Calculated properties

Q: What does r²SCAN+rVV10//rev-vdW-DF2 give for cyclo[C(C(C)2)CCC(CH3)(O)CHCH] adsorbed on Ru(10-11) (remark: the same calculation in rev-vdW-DF2 missed its lab check)?
A: The formation energy (against CH4(g), H2O(g) and H2(g)) is 11.54 eV.

Q: What does HISS give for Si-site Fe (Fe_{Si}) in beta-Si3N4 (net spin moment: 5 μB for charge -1, 4 μB for charge -2) (remark: such values missed their lab check)?
A: The vertical emission energy if radiative (electron capture at charge -1) is 2.05 eV, the vertical photoionization energy (electron release from charge -2) is 3.38 eV, the vertical emission energy if radiative (hole capture at charge -2) is 3.24 eV and the vertical photoionization energy (hole release from charge -1) is 4.57 eV.

Q: What does r²SCAN+rVV10 give for B-doped layered hexagonal Al0.67Sc0.33N (8.33% of cation sites, layers held flat) (epitaxially strained to the (0001) plane of the wurtzite phase at -3% biaxial strain, single Al28Sc16B4N48 SQS) (remark: not checked against measurements)?
A: The lattice constant a is 3.148 Å and the lattice constant c is 4.873 Å.

Task: estimate the HSE06 result for the Si-vacancy pair (Si_{Hf}–V_{O}) in o-HfO2 in Pca21, no. 29 (lowest formation energy configuration for each q) (remark: not checked against measurements).
Answer: lowest principal value of the elastic dipole (positive if it expands the crystal) (charge +2, Fermi level at the valence band top) -12.2 eV, middle principal value of the elastic dipole (positive if it expands the crystal) (charge +2, Fermi level at the valence band top) -3.0 eV and highest principal value of the elastic dipole (positive if it expands the crystal) (charge +2, Fermi level at the valence band top) 5.1 eV

Task: estimate the ωB97M-V/SMD//B3LYP-D4 result for the aqueous cleavage of the Si-O bond of Si(CH(CH3)2)(OH)2-OSiH3 (a cluster model of a low-k film or a silane's monolayer) by F⁻ (3 further explicit waters, etchant at 1 mol/L, associative path) (remark: this method missed its lab check; the change with temperature is unreliable).
Answer: Gibbs energy barrier at 80 °C (largest rise from the reactants or any minimum reached first) 83.2 kJ/mol and log10 of the Eyring rate per bond in s⁻¹ (80 °C, 1 mol/L of etchant) 0.6

Task: estimate the TASK result for interstitial C near the interface of SiO2 on 4H-SiC(1-100) (0.1 Å into the amorphous SiO2 from interface 1, bonded to 1 C + 1 O + 1 Si at charge +2, bonded to 1 C + 3 Si at charge -2) (remark: one site in one model; a metastable level in HSE06; includes a wider rearrangement of the stack; the same calculation in HSE06 missed its lab check).
Answer: transition level above valence band of 4H-SiC (+1/0) 0.75 eV

Q: What does RPBE-D3//r²SCAN+rVV10 give for W(CO)6/hydroxylated bixbyite Y2O3(111), bridging OH density 3.1 nm⁻² (undissociated, 0.52 molecules/nm²) (remark: not checked against measurements)?
A: The adsorption energy (negative if bound) is -1.06 eV.

Task: estimate the r²SCAN + spin-orbit coupling result for LiAg2Ge in Fm-3m, no. 225 (remark: not checked against measurements).
Answer: ballistic conductance per area (across the (001) plane) 0.636 ×10¹⁵ S/m², ballistic conductance per area (across the (110) plane) 0.631 ×10¹⁵ S/m², ballistic conductance per area (across the (111) plane) 0.639 ×10¹⁵ S/m² and ballistic conductance per area (mean over all planes) 0.635 ×10¹⁵ S/m²

Task: estimate the HSE06 ΔSCF on r²SCAN geometries result for the metal atom (of those within 4 Å) whose 1s level changes most at interstitial H (charge +1) in amorphous In-Zn oxide (In:Zn = 1:5) (remark: not checked against measurements; a learned potential made the glass; without the cell's charged background, about 0.2 eV higher per unit of positive charge; most sites include a lasting rearrangement of the glass).
Answer: core-level Zn 2p binding-energy shift (relative to its element's mean in the defect-free film, mean over 7 sites where that is Zn) 0.16 eV, core-level Zn 2p binding-energy shift (relative to its element's mean in the defect-free film, lowest of 7 sites where that is Zn) -0.10 eV and core-level Zn 2p binding-energy shift (relative to its element's mean in the defect-free film, highest of 7 sites where that is Zn) 0.58 eV

Task: estimate the RPBE on rescaled r²SCAN geometries result for a self-supporting film (orientation (100), thickness 1.29 nm) of NiAl in Pm-3m, no. 221 (9-atomic-layer slab, Al termination on both surfaces, 300 K, current ∥ [011]) (remark: not checked against measurements).
Answer: ballistic conductance per width 16.3 G₀/nm, ballistic conductance per cross-sectional area 0.963 ×10¹⁵ S/m², ratio to the bulk's ballistic conductance per area 0.966 and ratio to the bulk's conductivity (at the same constant relaxation time) 0.947

Task: estimate the PBEsol on r²SCAN geometries result for an extra copper atom in a low-density model of amorphous SiO2 (q = +1, midgap Fermi level, mean over the most stable site in each supercell) (remark: not checked against measurements; the glass is a bond-switching model).
Answer: solution energy (against bulk Cu) 2.27 eV and solution energy (against a free Cu atom) -1.81 eV

Q: What does rev-vdW-DF2 give for the reaction cyclo[CCH2CH2CH(O)CHCH2CH2CH]* + O* → cyclo[CCH(O)CH2CH2CCHCH2CH2]* + OH* on Rh(211)?
A: The C-H distance in the transition state (breaking bond) is 1.44 Å, the H-O distance in the transition state (forming bond) is 1.40 Å, the magnitude of the transition state's imaginary frequency (rigid slab) is 1471 cm-1, the net Bader charge on the adsorbate in the transition state is -1.28 e and the zero-point correction to the forward barrier is -0.13 eV.